Simulation summary

DFT (r2SCAN) run on interstitially incorporated Rh in amorphous AlN, q = +2, average of the lowest-energy sites of the cells (remark: this method missed its lab check; a learned potential made the glass; charge or spin leaves the guest in some cells) finished: minimum interatomic distance to Rh = 2.05 angstrom